{"compound": "gaseous W(NO)", "system": "name: nitrosyltungsten", "method": "ωB97X-D3(BJ)", "remark": "a ground state's spin is unsure", "harmonic wavenumber (mode 1 of 4 in ascending order) [cm-1]": 374, "harmonic wavenumber (mode 2 of 4 in ascending order) [cm-1]": 376, "harmonic wavenumber (mode 3 of 4 in ascending order) [cm-1]": 559, "harmonic wavenumber (mode 4 of 4 in ascending order) [cm-1]": 1714}
{"compound": "HF-dosed SiO2 (101) surface (α-cristobalite, initially 4.9 ≡Si-OH per nm², all single silanols) after adsorption of 3.7 HF per nm²", "system": "1.63 nm² cell", "method": "RPBE//r2SCAN+rVV10", "shift of the vacuum level from the unmodified surface (against the potential deep in the slab) [eV]": 0.55}
{"compound": "gas-phase dissociation MgCl(OMe) → MgCl + OCH3", "method": "ωB97M-V//ωB97X-D3(BJ)", "remark": "not checked against measurements", "bond dissociation energy at 0 K [eV]": 4.03}
{"compound": "O vacancy with added H near the interface of La-doped HfO2/SiO2 on Si(001)", "system": "0.2 Å into the amorphous HfO2 from interface 2, the first interface of SiO2 with HfO2", "method": "r²SCAN", "remark": "one site in one model; includes a wider rearrangement of the stack; a lower structure may be missing; the passivant doesn't stay bonded at the defect; its depth differs with its charge; not checked against measurements", "binding energy (positive if bound) relative to interstitial H 4.2 Å into the amorphous HfO2 (Fermi level at the VBM of Si) [eV]": -0.17}